We ran PBEsol on a substitutional O impurity at the B site in orthorhombic RuB2 (ruthenium diboride) (space group Pmmn, no. 59) (site fraction 1/16) and found that its substitution energy E_sub is 0.6 eV.
We ran PBEsol on a neutral missing Fr atom in cubic Fr2AgInCl6 (space group Fm-3m, no. 225) (40 atoms per supercell) and found that its largest atomic spin magnetic moment is 0.101 μB.
We ran PET-MAD-S 1.6+D3(BJ) (machine-learned potential) on rhombohedral Ba3MoO6 (space group R-3, no. 148) and found that its elastic tensor component C44 is 18.44 GPa, its polycrystalline Poisson's ratio ν (Hill average) is 0.382, its isotropic aggregate VP is 4.743 km s⁻¹, its transverse sound velocity vt of the polycrystalline aggregate is 2.072 km s⁻¹ and its Debye temperature ΘD from the average sound velocity is 265.1 K.
We ran MACE-MPA-0 (machine-learned potential) on cubic MgLaYAl (space group F-43m, no. 216) and found that its isotropic aggregate VP is 4.581 km s⁻¹, its transverse sound velocity vt of the polycrystalline aggregate is 2.662 km s⁻¹ and its Debye temperature ΘD from the average sound velocity is 293.2 K.